Calculated properties

When the Cr 2p3/2 XPS peak of beta-CrAsO4 is calculated with r2SCAN+U, the BE relative to the VBM is 577.27 eV.

We ran HSE06 on the Se 3d5/2 core level of ZnBe2Se3 (Cc) and found that its BE relative to the VBM is 52.73 eV.

When the Zn 2p core level of Cd3ZnSe4 (P-43m) (reference: zinc, in space group 194) is calculated with r2SCAN, the BE relative to the VBM is 1021.08 eV, the core-level shift (CLS) is -0.72 eV, the initial-state BE shift is -1.84 eV and the screening contribution to ΔEB is 1.13 eV.

When the O 1s XPS peak of wolframite TaInO4 is calculated with HSE06, the BE relative to the VBM is 526.44 eV.

When the Cd 3d core level of Cd2TeSe (P-4m2) (reference: cadmium, in space group 194) is calculated with r2SCAN, the BE relative to the VBM is 404.51 eV, the core-level shift (CLS) is -0.69 eV, the initial-state BE shift is -1.59 eV and the screening contribution to ΔEB is 0.89 eV.

When the K 2p3/2 XPS peak of K2TiO3 (potassium titanium oxide) (Cmcm) is calculated with HSE06, the BE relative to the VBM is 289.99 eV.

When the Te 3d core level of trigonal Te (P3121) (reference: NiTe2, in space group 164) is calculated with r2SCAN, the BE relative to the VBM is 572.94 eV, the core-level shift (CLS) is 0.32 eV, the initial-state BE shift is 0.03 eV and the screening contribution to ΔEB is 0.29 eV.

We ran HSE06 on the Ti 2p3/2 XPS peak of pseudobrookite Ti2MgO5 and found that its BE relative to the VBM is 455.15 eV.